Calculated properties

formula  symmetry  functional  Hill shear modulus [GPa]  Hill Young's modulus E_H [GPa]  ν_H  longitudinal wave speed c_L in a polycrystal [km/s]  transverse wave speed c_T in a polycrystalline solid [km/s]
MgAgAlTe3  No. 8  DFT-PBEsol  13.90  37.72  0.356  3.595  1.698